Simulation summary

harmonic transition-state theory on rev-vdW-DF2 run on dissociation of adsorbed SiI2N(CH3)2 to adsorbed N(CH3)2 and SiI2 on Si-terminated TiSi(210) (lattice constants b < c < a) (remark: this method missed its lab check on barriers; a bond is so stretched that an adsorbate may be little more than its pieces; the barrier may be too low, as DFT didn't follow the whole path) finished: log10 of the reverse rate constant in s⁻¹ at 300 °C, per site at unit coverages = 1.8
harmonic transition-state theory on r²SCAN+rVV10//rev-vdW-DF2 run on the reaction Co(acac)2* → Co(CH3C(O)CHC(CH2)O)(acac)* + H* on Al/Co-terminated CoAl(110), acac: acetylacetonate (remark: the same calculation in rev-vdW-DF2 missed its lab check on barriers; the program warned about an electronic state; may be bound too weakly, as this method favours another spin; the slab's lower magnetic state isn't used) finished: log10 of the reverse rate constant in s⁻¹ at 300 °C, per site at unit coverages = 4.7
harmonic transition-state theory on RPBE//rev-vdW-DF2 run on the reaction Ru(EtCp)2* → Ru(EtCp)* + (EtCp)* on Ru/Si-terminated CsCl-type RuSi(110) (remark: the saddle is mainly another motion than the bond's breaking) finished: log10 of the reverse rate constant in s⁻¹ at 300 °C, per site at unit coverages = -7.4, log10 of the fraction of gas-phase collisions with the surface that lead to reaction at 300 °C = -31.0
harmonic transition-state theory on RPBE//rev-vdW-DF2 run on the reaction Al(CH3CH(CH2)CH3)3I* + Cu* → Al(CH3CH(CH2)CH3)2I* + Cu(CH3CH(CH2)CH3)* on Al-terminated θ-CuAl2(001) (remark: the saddle is only one stage's, and another may be higher; DFT didn't follow the whole path; the saddle is mainly another motion than the bond's breaking) finished: log10 of the reverse rate constant in s⁻¹ at 300 °C, per site at unit coverages = 4.0
harmonic transition-state theory on rev-vdW-DF2 run on elementary step c-(CCCHCHCH)* → CHCHCHCC* on the silicon-terminated PtSi(011) surface (cell with b < a < c) (remark: this method missed its lab check on barriers; the surface itself rearranges) finished: log10 kb(300 °C) in s⁻¹, backward reaction = -0.9
harmonic transition-state theory on r²SCAN+rVV10//rev-vdW-DF2 run on the reaction Al(CH3CH(CH2)CH3)3* + TiF4* → Al(CH3CH(CH2)CH3)3F* + TiF3* on Al-terminated γ-TiAl(110) (remark: the same calculation in rev-vdW-DF2 missed its lab check on barriers; the energy of spin polarization is rev-vdW-DF2's; a lower path, on which other bonds change too, may exist; a much lower path may exist; the slab's lower magnetic state isn't used; further bonds break past the saddle) finished: log10 of the reverse rate constant in s⁻¹ at 300 °C, per site at unit coverages = -4.3
harmonic transition-state theory on RPBE//rev-vdW-DF2 run on the reaction SiF2N(CH3)2* → SiFN(CH3)2* + F* on Si-terminated tetragonal WSi2(112) (remark: a lower minimum than the products' lies just after the saddle) finished: log10 of the reverse rate constant in s⁻¹ at 300 °C, per site at unit coverages = 8.8
harmonic transition-state theory on r²SCAN+rVV10//rev-vdW-DF2 run on dissociation of adsorbed SiH3Br into SiH2Br* and H* on Si-terminated C54 TiSi2(111) (remark: the same calculation in rev-vdW-DF2 missed its lab check on barriers; the saddle is mainly another motion than the bond's breaking) finished: log10 of the reverse rate constant in s⁻¹ at 300 °C, per site at unit coverages = 6.2, log10 of the fraction of gas-phase collisions with the surface that lead to reaction at 300 °C = -2.0